{"formula": "CH2CH adsorbed on Rh(100)", "xc": "rev-vdW-DF2", "shortest adsorbate-to-substrate C–Rh bond distance [Å]": 2.04, "shortest adsorbate-to-substrate H–Rh bond distance [Å]": 1.81, "maximum C-H bond length within the adsorbate [Å]": 1.20, "C–C bond length in the adsorbate [Å]": 1.46}